DFT results

At the DFT-r2SCAN level, Si substituting for C (site 2 of 2) in HfNb2Ti3C6 (C2/m) (1 in 18) shows a unit-cell parameter a of 5.499 Å, a b lattice parameter of 9.517 Å, a c lattice constant of 5.459 Å, a mean dopant-site bond length (CN = 6) of 2.394 Å and a lattice volume change on a per-atom basis of 2.882 %.

At the DFT-r2SCAN level, a Zn-on-In substitution in In3 Mg3 Rh1 (P6_3/mmc) (substituted fraction x = 1/12) shows a unit-cell parameter a of 8.584 Å, a c lattice constant of 4.451 Å, a mean dopant-site bond length (CN = 11) of 3.036 Å and a lattice volume change on a per-atom basis of -1.978 %.

At the DFT-PBEsol level, Hg1 Mg2 Se4 Zn1 (I-42m) shows a unit-cell parameter a of 5.936 Å, a c lattice constant of 11.71 Å, a theoretical density of 5.077 g cm⁻³, a ⟨d_NN⟩ of 2.504 Å and an avg. distance from Se to its 4 NNs of 2.561 Å.

At the DFT-r2SCAN level, a Ge-on-As substitution in As3 Bi1 Ga4 (P-43m) (substituted fraction x = 1/12) shows a unit-cell parameter a of 5.837 Å, a mean dopant-site bond length (CN = 4) of 2.450 Å and a lattice volume change on a per-atom basis of -0.185 %.

At the DFT-r2SCAN level, a La-on-Ba substitution in Ba3 Ni1 O4 (R-3c) (substituted fraction x = 1/12) shows a unit-cell parameter a of 7.780 Å, a c lattice constant of 16.61 Å, a mean dopant-site bond length (CN = 7) of 2.572 Å and a lattice volume change on a per-atom basis of -1.574 %.

At the DFT-r2SCAN level, Cu3 Ir4 O12 (Im-3) shows a unit-cell parameter a of 7.360 Å.

According to r²SCAN+D3(BJ), a Cl-on-S substitution (site 7 of 8) in S8 Sn3 Ti1 (P3m1) (substituted fraction x = 1/24) has a unit-cell parameter a of 3.613 Å, a c lattice constant of 23.64 Å, a mean dopant-site bond length (CN = 3) of 2.717 Å and a lattice volume change on a per-atom basis of 0.381 %.

At the DFT-r2SCAN level, Li on a lattice site in diamond-cubic Ge (3.12% Li-doped) shows a unit-cell parameter a of 5.683 Å, a mean dopant-site bond length (CN = 4) of 2.462 Å and a lattice volume change on a per-atom basis of 0.428 %.

According to DFT-HSE06, a Cd-on-Ti substitution in Mn1 Se4 Ti1 V1 (P1) (substituted fraction x = 1/4) has a unit-cell parameter a of 3.711 Å, a b lattice parameter of 6.433 Å, a c lattice constant of 7.142 Å, a mean dopant-site bond length (CN = 6) of 2.769 Å and a lattice volume change on a per-atom basis of 2.575 %.

At the DFT-r2SCAN level, Au1 Ca3 Ge2 Sn3 (P31m) shows a unit-cell parameter a of 7.590 Å and a c lattice constant of 4.440 Å.

According to DFT-r2SCAN, C2 Ge1 Si2 Sn1 (P6_3mc) has a unit-cell parameter a of 3.496 Å and a c lattice constant of 17.65 Å.

At the DFT-r2SCAN level, a Pb-on-Ga substitution (site 3 of 5) in Ga5 P4 Sb1 (Cm) (substituted fraction x = 1/15) shows a unit-cell parameter a of 13.25 Å, a b lattice parameter of 3.961 Å, a c lattice constant of 9.805 Å, a mean dopant-site bond length (CN = 4) of 2.754 Å and a lattice volume change on a per-atom basis of 2.566 %.

In the lab, InSbSe3 (α, orthorhombic) shows a density of 6.07 g/cm³. According to HSE06+D3, InSbSe3 (Cmc21) has a unit-cell parameter a of 3.929 Å, a b lattice parameter of 19.98 Å, a c lattice constant of 6.844 Å, a theoretical density of 5.855 g cm⁻³, a ⟨d_NN⟩ of 2.708 Å and an average interlayer spacing of 9.987 Å.

According to DFT-r2SCAN, a Ba-on-K substitution (12-fold site) in glaserite-type K3ScV2O8 (11.1% Ba-doped) has a unit-cell parameter a of 5.739 Å, a c lattice constant of 7.378 Å, a mean dopant-site bond length (CN = 12) of 3.058 Å and a lattice volume change on a per-atom basis of -1.144 %.

According to DFT-r2SCAN, a P-on-Ge substitution (site 2 of 7) in Ge7 Si5 Sn2 (P1) (substituted fraction x = 1/14) has a unit-cell parameter a of 4.035 Å, a b lattice parameter of 9.011 Å, a c lattice constant of 9.867 Å, a mean dopant-site bond length (CN = 4) of 2.463 Å and a lattice volume change on a per-atom basis of -0.589 %.

At the DFT-r2SCAN level, B4 Co2 Ta1 (Immm) shows a unit-cell parameter a of 3.027 Å, a b lattice parameter of 3.120 Å, a c lattice constant of 12.37 Å, a theoretical density of 9.722 g cm⁻³, a ⟨d_NN⟩ of 1.929 Å and a shortest interatomic contact of 1.786 Å.